Computed values

r²SCAN predicts that an O atom (bonded to 1 In, 1 Ga and 2 Zn; to 1 Ga and 2 Zn without the defect; 3.61 Å from the defect) at interstitial H (charge -1; as a hydroxyl; nearest metals Ga at 2.3 Å, Ga at 2.5 Å, Zn at 2.8 Å, In at 2.9 Å and In at 3.0 Å) in amorphous InGaZnO4 (remark: not checked against measurements; a learned potential made the glass; it may ionize in a larger cell; metals trap two of the electrons, and in HSE06 such forms are almost never as stable as charge +1; includes a lasting rearrangement of the glass; without the cell's charged background, about 0.2 eV higher per unit of positive charge; with the core hole its sign may differ) has an initial-state oxygen 1s core-electron binding energy minus its mean value in the film without defects of -0.06 eV and an initial-state chemical shift of the O 1s XPS binding energy from the same atom's defect-free value of 0.61 eV. r²SCAN gives an O atom (bonded to 1 In and 2 Ga; 2.57 Å from the defect) at interstitial H (charge -1; as a hydroxyl; nearest metals Ga at 2.5 Å, Ga at 2.7 Å, In at 2.8 Å, In at 3.0 Å and Ga at 3.2 Å) in amorphous In-Ga-Zn oxide (In:Ga:Zn = 2:3:1) (remark: not checked against measurements; a learned potential made the glass; it may ionize in a larger cell; metals trap two of the electrons, and in HSE06 such forms are almost never as stable as charge +1; without the cell's charged background, about 0.2 eV higher per unit of positive charge; with the core hole its sign may differ) an initial-state oxygen 1s core-electron binding energy minus its mean value in the film without defects of -0.24 eV and an initial-state chemical shift of the O 1s XPS binding energy from the same atom's defect-free value of -0.06 eV. r²SCAN predicts that an O atom (bonded to 2 Ga and 1 Zn; 3.29 Å from the defect) at interstitial H (charge +1; as a hydroxyl; nearest metals Zn at 2.4 Å, Zn at 2.5 Å, Ga at 2.6 Å, Zn at 2.7 Å and In at 2.7 Å) in amorphous In-Ga-Zn oxide (In:Ga:Zn = 1:3:2) (remark: not checked against measurements; a learned potential made the glass; without the cell's charged background, about 0.2 eV higher per unit of positive charge; with the core hole its sign may differ) has an initial-state oxygen 1s core-electron binding energy minus its mean value in the film without defects of -0.12 eV and an initial-state chemical shift of the O 1s XPS binding energy from the same atom's defect-free value of 0.21 eV. r²SCAN gives an O atom (bonded to 3 Ga; 2.65 Å from the defect) at an O vacancy (charge +2; the missing O was bonded to 2 Ga and 2 Zn; nearest metals Ga at 1.8 Å, Zn at 2.3 Å, Zn at 2.6 Å, Ga at 2.6 Å and Zn at 3.0 Å) in a-GaZnO (Ga:Zn = 2:1) (remark: not checked against measurements; a learned potential made the glass; includes a lasting rearrangement of the glass; without the cell's charged background, about 0.2 eV higher per unit of positive charge; with the core hole its sign may differ) an initial-state oxygen 1s core-electron binding energy minus its mean value in the film without defects of 0.77 eV and an initial-state chemical shift of the O 1s XPS binding energy from the same atom's defect-free value of 0.33 eV. r²SCAN gives an O atom (bonded to 1 Ga and 3 Zn; 3.00 Å from the defect) at interstitial H (charge +1; as a hydroxyl; nearest metals Zn at 2.3 Å, Zn at 2.4 Å, Zn at 2.5 Å, Zn at 2.8 Å and Zn at 3.2 Å) in a-GaZnO (Ga:Zn = 1:1) (remark: not checked against measurements; a learned potential made the glass; without the cell's charged background, about 0.2 eV higher per unit of positive charge; with the core hole its sign may differ) an initial-state oxygen 1s core-electron binding energy minus its mean value in the film without defects of 0.99 eV and an initial-state chemical shift of the O 1s XPS binding energy from the same atom's defect-free value of 0.18 eV. r²SCAN predicts that an O atom (bonded to 3 Ga; 3.79 Å from the defect) at an O vacancy holding one H (charge +1; as H on metal; the missing O was bonded to 3 Ga; nearest metals Ga at 1.8 Å, Ga at 2.0 Å, Ga at 2.0 Å, Zn at 3.2 Å and Ga at 3.4 Å) in a-GaZnO (Ga:Zn = 5:1) (remark: not checked against measurements; a learned potential made the glass; includes a lasting rearrangement of the glass; without the cell's charged background, about 0.2 eV higher per unit of positive charge; with the core hole its sign may differ) has an initial-state oxygen 1s core-electron binding energy minus its mean value in the film without defects of 0.31 eV and an initial-state chemical shift of the O 1s XPS binding energy from the same atom's defect-free value of 0.45 eV. r²SCAN gives an O atom (bonded to 3 In and 1 Zn; 2.89 Å from the defect) at interstitial H (charge -1; as H on metal; nearest metals In at 1.9 Å, In at 2.1 Å, In at 3.6 Å, In at 3.7 Å and In at 3.8 Å) in a-InZnO (In:Zn = 2:1) (remark: not checked against measurements; a learned potential made the glass; usually not the lowest form at this charge; without the cell's charged background, about 0.2 eV higher per unit of positive charge; with the core hole its sign may differ) an initial-state oxygen 1s core-electron binding energy minus its mean value in the film without defects of 0.22 eV and an initial-state chemical shift of the O 1s XPS binding energy from the same atom's defect-free value of -0.02 eV. r²SCAN gives an O atom (bonded to 2 In and 1 Zn; to 2 In and 2 Zn without the defect; 2.54 Å from the defect) at an O vacancy holding one H (charge +1; as H on metal; the missing O was bonded to 2 In and 2 Zn; nearest metals Zn at 1.8 Å, Zn at 2.3 Å, In at 2.5 Å, In at 2.6 Å and Zn at 2.8 Å) in a-InZnO (In:Zn = 1:3) (remark: not checked against measurements; a learned potential made the glass; without the cell's charged background, about 0.2 eV higher per unit of positive charge; with the core hole its sign may differ) an initial-state oxygen 1s core-electron binding energy minus its mean value in the film without defects of -0.04 eV and an initial-state chemical shift of the O 1s XPS binding energy from the same atom's defect-free value of -0.13 eV. r²SCAN gives an O atom (bonded to 3 In and 1 Zn; 3.90 Å from the defect) at an O vacancy holding two H (charge 0; as two H on metals; the missing O was bonded to 3 In and 1 Ga; nearest metals In at 2.2 Å, In at 2.2 Å, In at 2.2 Å, Ga at 2.3 Å and In at 3.1 Å) in amorphous indium gallium zinc oxide with an atomic ratio of In:Ga:Zn = 4:1:1 (remark: not checked against measurements; a learned potential made the glass; with the core hole its sign may differ) an initial-state oxygen 1s core-electron binding energy minus its mean value in the film without defects of 0.14 eV and an initial-state chemical shift of the O 1s XPS binding energy from the same atom's defect-free value of 0.20 eV. r²SCAN gives an O atom (bonded to 3 In; 3.26 Å from the defect) at an O vacancy holding two H (charge 0; as two H on metals; the missing O was bonded to 3 In and 1 Zn; nearest metals In at 2.1 Å, In at 2.2 Å, Zn at 2.3 Å, In at 3.1 Å and In at 3.2 Å) in amorphous indium gallium zinc oxide with an atomic ratio of In:Ga:Zn = 10:1:1 (remark: not checked against measurements; a learned potential made the glass; with the core hole its sign may differ) an initial-state oxygen 1s core-electron binding energy minus its mean value in the film without defects of -0.14 eV and an initial-state chemical shift of the O 1s XPS binding energy from the same atom's defect-free value of -0.24 eV. r²SCAN gives an O atom (bonded to 3 In; 3.08 Å from the defect) at an O vacancy holding one H (charge +1; as H on metal; the missing O was bonded to 3 In; nearest metals In at 2.0 Å, In at 2.2 Å, In at 2.5 Å, In at 3.2 Å and In at 3.7 Å) in amorphous-phase In2O3 (remark: not checked against measurements; a learned potential made the glass; without the cell's charged background, about 0.2 eV higher per unit of positive charge; with the core hole its sign may differ) an initial-state oxygen 1s core-electron binding energy minus its mean value in the film without defects of -0.25 eV and an initial-state chemical shift of the O 1s XPS binding energy from the same atom's defect-free value of -0.14 eV. r²SCAN gives an O atom (bonded to 2 In and 2 Zn; 3.78 Å from the defect) at an O vacancy (charge 0; the missing O was bonded to 1 In and 3 Zn; nearest metals In at 1.5 Å, Zn at 1.5 Å, Zn at 2.4 Å, Zn at 2.9 Å and In at 3.5 Å) in amorphous indium gallium zinc oxide with an atomic ratio of In:Ga:Zn = 5:1:6 (remark: not checked against measurements; a learned potential made the glass; it may ionize in a larger cell; with the core hole its sign may differ) an initial-state oxygen 1s core-electron binding energy minus its mean value in the film without defects of -0.18 eV and an initial-state chemical shift of the O 1s XPS binding energy from the same atom's defect-free value of 0.10 eV. r²SCAN predicts that an O atom (bonded to 3 In and 1 Ga; 2.83 Å from the defect) at an O vacancy holding one H (charge -1; as H on metal; the missing O was bonded to 2 In, 1 Ga and 1 Zn; nearest metals Zn at 1.9 Å, In at 2.0 Å, In at 2.5 Å, Ga at 2.6 Å and Zn at 3.2 Å) in amorphous indium gallium zinc oxide with an atomic ratio of In:Ga:Zn = 2:1:2 (remark: not checked against measurements; a learned potential made the glass; metals trap two of the electrons, and in HSE06 such forms are almost never as stable as charge +1; without the cell's charged background, about 0.2 eV higher per unit of positive charge; with the core hole its sign may differ) has an initial-state oxygen 1s core-electron binding energy minus its mean value in the film without defects of 0.39 eV and an initial-state chemical shift of the O 1s XPS binding energy from the same atom's defect-free value of 0.26 eV. r²SCAN predicts that an O atom (bonded to 2 In and 2 Zn; 3.20 Å from the defect) at interstitial H (charge -1; as a hydroxyl; nearest metals Zn at 2.6 Å, In at 2.6 Å, Zn at 3.0 Å, In at 3.0 Å and In at 3.2 Å) in amorphous indium gallium zinc oxide with an atomic ratio of In:Ga:Zn = 5:1:3 (remark: not checked against measurements; a learned potential made the glass; it may ionize in a larger cell; metals trap two of the electrons, and in HSE06 such forms are almost never as stable as charge +1; includes a lasting rearrangement of the glass; without the cell's charged background, about 0.2 eV higher per unit of positive charge; with the core hole its sign may differ) has an initial-state oxygen 1s core-electron binding energy minus its mean value in the film without defects of -0.11 eV and an initial-state chemical shift of the O 1s XPS binding energy from the same atom's defect-free value of 0.21 eV. r²SCAN gives an O atom (of a hydroxyl; neighbours Zn at 2.01 Å (which has 4 O), In at 2.29 Å (6 O), In at 2.40 Å (5 O); H at 0.993 Å; 0.99 Å from the defect) at interstitial H (charge +1; as a hydroxyl; nearest metals Zn at 2.3 Å, Zn at 2.3 Å, In at 2.6 Å, Ga at 2.8 Å and In at 3.0 Å) in amorphous indium gallium zinc oxide with an atomic ratio of In:Ga:Zn = 2:1:1 (remark: not checked against measurements; a learned potential made the glass; without the cell's charged background, about 0.2 eV higher per unit of positive charge; with the core hole its sign may differ) an initial-state oxygen 1s core-electron binding energy minus its mean value in the film without defects of 1.18 eV and an initial-state chemical shift of the O 1s XPS binding energy from the same atom's defect-free value of 0.96 eV. r²SCAN gives an O atom (bonded to 3 Ga; to 4 Ga without the defect; 1.96 Å from the defect) at an O vacancy (charge +2; the missing O was bonded to 3 Ga; nearest metals Ga at 1.9 Å, Ga at 2.1 Å, Ga at 2.3 Å, Ga at 3.0 Å and Ga at 3.1 Å) in amorphous-phase Ga2O3 (remark: not checked against measurements; a learned potential made the glass; includes a lasting rearrangement of the glass; without the cell's charged background, about 0.2 eV higher per unit of positive charge; with the core hole its sign may differ) an initial-state oxygen 1s core-electron binding energy minus its mean value in the film without defects of 0.07 eV and an initial-state chemical shift of the O 1s XPS binding energy from the same atom's defect-free value of -0.15 eV.